Calculated properties

When V_O near the m-HfO2(001)/a-SiO2 interface (3.5 Å into monoclinic HfO2 from interface 2, site bonded to 3 Hf) is calculated with hybrid DFT (HSE06) (remark: one site in one model), the total spin moment in charge state -2 is 0.00 μB and the shortest Hf–Hf internuclear distance across the vacancy with defect charge q = -2 is 3.06 angstrom. When a near-interface N-Si2 dangling bond in the Si2N2O/Si(001) system (in the amorphous Si2N2O, 4.6 Å away from interface 1) is calculated with hybrid DFT (HSE06) (remark: one site in one model), the total spin moment in charge state 0 is 1 μB, the shortest interatomic distance from the N atom to a bonded neighbour, Si, charge state 0 is 1.74 angstrom, the IAO charge on the nitrogen atom (q = 0) is -0.78 e and the Hirshfeld spin population of the most spin-polarized atom, N, charge state 0 is 0.73 μB. When a Si dangling bond (backed by two Si and one Ge) with N in place of the Si near the interface of HfO2/SiO2 on Si0.75Ge0.25(001) strained to Si (depth 0.5 Å in Si0.75Ge0.25 from interface 1, upper Si0.75Ge0.25(001)/SiO2 interface) is calculated with hybrid DFT (HSE06) (remark: one site in one model), the total spin moment in charge state -2 is 0.00 μB, the shortest interatomic distance from the N atom to a bonded neighbour, Si, charge state -2 is 1.679 angstrom and the IAO charge on the nitrogen atom (q = -2) is -1.10 e. When atomic titanium adsorbed on a freestanding buckled honeycomb monolayer of antimony is calculated with hybrid DFT (HSE06) (remark: such sites, shapes and spins missed their lab check), the M_tot (spin only, q = -1) is 1 μB, the d(Ti–Sb) to the nearest neighbour at q = -1 is 2.61 angstrom and the Bader partial charge on the Ti atom, cell charge -1 is 1.22 e. When a Si vacancy near the interface of SiO2 on 4H-SiC(11-20) (4H-SiC side of interface 2, depth 3.8 Å, site with 4 C neighbors) is calculated with hybrid DFT (HSE06) (remark: one site in one model; the defect moves or rebonds away from this site), the total spin moment in charge state +2 is 0.00 μB and the shortest C–C internuclear distance across the vacancy with defect charge q = +2 is 1.51 angstrom. We ran hybrid DFT (HSE06) on a Si-centred dangling bond with O₂Si back-bonds near the interface of SiO2 on Si(001), model #2 (in the amorphous SiO2, 0.9 Å away from interface 1) (remark: one site in one model) and found that its total spin moment in charge state -1 is 0.00 μB, its shortest interatomic distance from the Si atom to a bonded neighbour, O, charge state -1 is 1.687 angstrom and its IAO charge on the silicon atom (q = -1) is 0.73 e. We ran hybrid DFT (HSE06) on a Ga dangling bond (backed by three N) with added H near the interface of SiO2 on GaN(1-100) (0.6 Å from interface 1 on the GaN side) (remark: one site in one model) and found that its total spin moment in charge state 0 is 0.00 μB. When an O vacancy near the interface of amorphous HfO2 on amorphous In2O3 (1.3 Å into the amorphous In2O3 from interface 1, at a site bonded to 1 Hf + 3 In) is calculated with hybrid DFT (HSE06) (remark: one site in one model), the total spin moment in charge state 0 is 0.00 μB and the shortest In–In internuclear distance across the vacancy with defect charge q = 0 is 3.05 angstrom. We ran hybrid DFT (HSE06) on an N vacancy with added 2 H near the interface of Si3N4 on Si(001) (located in Si, interface 1 at a distance of 0.1 Å) (remark: one site in one model) and found that its total spin moment in charge state 0 is 1 μB and its Hirshfeld spin population of the most spin-polarized atom, Si, charge state 0 is 0.49 μB. When an O vacancy near the interface of amorphous Al2O3 on amorphous InGaZn4O7 (3.9 Å into the amorphous Al2O3 from interface 2, at a site bonded to 4 Al) is calculated with hybrid DFT (HSE06) (remark: one site in one model), the total spin moment in charge state +2 is 0.00 μB and the shortest Al–Al internuclear distance across the vacancy with defect charge q = +2 is 3.13 angstrom. We ran hybrid DFT (HSE06) on C_Se in free-standing monolayer penta-PdSe2 (remark: such sites, shapes and spins missed their lab check) and found that its M_tot (spin only, q = 0) is 0.0 μB, its d(C–Se) to the nearest neighbour at q = 0 is 1.83 angstrom, its Bader partial charge on the C atom, cell charge 0 is -0.45 e, its M_tot (spin only, q = -1) is 1 μB, its d(C–Se) to the nearest neighbour at q = -1 is 1.90 angstrom and its Bader partial charge on the C atom, cell charge -1 is -0.51 e. When an O dangling bond (backed by one Al) near the interface of amorphous Al2O3 on monolayer MoS2 (in the amorphous Al2O3, 0.3 Å away from interface 2) is calculated with HSE06+D3(BJ) (remark: one site in one model; the carrier is trapped on other atoms nearby), the total spin moment in charge state 0 is 1 μB, the shortest interatomic distance from the O atom to a bonded neighbour, S, charge state 0 is 1.65 angstrom, the IAO charge on the oxygen atom (q = 0) is -0.83 e and the Hirshfeld spin population of the most spin-polarized atom, Mo, charge state 0 is 0.44 μB. We ran hybrid DFT (HSE06) on Ag substitutional at the Pt site of freestanding single-layer 1T-PtSe2 (remark: the spin is unsure; such sites, shapes and spins missed their lab check) and found that its M_tot (spin only, q = +1) is 0.0 μB and its M_tot (spin only, q = -1) is 0.0 μB. We ran hybrid DFT (HSE06) on an O vacancy near the interface of Al2O3 on GaN(0001) (2.9 Å into the amorphous Al2O3 from interface 2, the N face, (000-1), of GaN against Al2O3, at a site bonded to 3 Al) (remark: one site in one model) and found that its total spin moment in charge state +2 is 0.00 μB and its shortest Al–Al internuclear distance across the vacancy with defect charge q = +2 is 3.34 angstrom. We ran hybrid DFT (HSE06) on Se-site H in free-standing InSe single layer (remark: such sites, shapes and spins missed their lab check) and found that its M_tot (spin only, q = +1) is 0.0 μB, its d(H–In) to the nearest neighbour at q = +1 is 2.02 angstrom, its Bader partial charge on the H atom, cell charge +1 is -0.46 e, its M_tot (spin only, q = 0) is 1 μB, its d(H–In) to the nearest neighbour at q = 0 is 1.88 angstrom and its Bader partial charge on the H atom, cell charge 0 is -0.43 e. We ran hybrid DFT (HSE06) on H_i near the o-Hf0.5Zr0.5O2(100)/a-SiO2 interface (on the a-SiO2 side, 0.9 Å from interface 1, bonds: 1 O at charge +1, 1 Si at charge -1) (remark: one site in one model; the H stays a proton, with its electrons on the stack's own atoms) and found that its total spin moment in charge state 0 is 1 μB, its shortest interatomic distance from the H atom to a bonded neighbour, O, charge state 0 is 1.006 angstrom, its IAO charge on the hydrogen atom (q = 0) is 0.40 e and its Hirshfeld spin population of the most spin-polarized atom, Zr, charge state 0 is 0.56 μB.